Computed values

dissociation of adsorbed CH2 into CH* and H* on Al-terminated ZrAl3(110) (D0₂₃ structure); r²SCAN+rVV10//rev-vdW-DF2 (remark: the same calculation in rev-vdW-DF2 missed its lab check); activation energy from the adsorbed reactant 1.28 eV
H_i defect in amorphous In-Sn-Zn oxide, cation ratio In:Sn:Zn = 3:1:2; DD-PBE0 (remark: a learned potential made the glass; not checked against measurements; only 6 of 18 sites gave a value; in r2SCAN it would probably ionise first at some sites; a larger cell would probably lower r2SCAN's barrier at most sites); SD over sites of the lowest one-hop barrier from H on a metal to a hydroxyl, charge state -1 0.33 eV